| Crystal | Case | Functional | Remark | Result |
|---|---|---|---|---|
| gas-phase dissociative ionization e⁻ + Te(iPr)Cl → TeCl⁺ + iPr + 2 e⁻ | - | ωB97M-V//ωB97X-D3(BJ) | not checked against measurements | Eth (thermochemical, 0 K) 10.96 eV |
| β-Si3N4 (0001) facet functionalized with NH2 at 6.0/nm² and NH at 6.0/nm² | N atom (bonded to H, and to N of the surface; accepting 2 H bonds from N) of intact adsorbed NH, adsorbed at an areal density of 0.67/nm² | r2SCAN+rVV10 | at best metastable, as a reacted form is lower | N–H bond length 1.02 Å; adsorbate–surface N–N bond length 1.46 Å; minimum H-to-acceptor distance in H-bonds accepted from nitrogen donors 1.77 Å; height above the topmost non-hydrogen atom of the adsorbate-free surface 0.4 Å |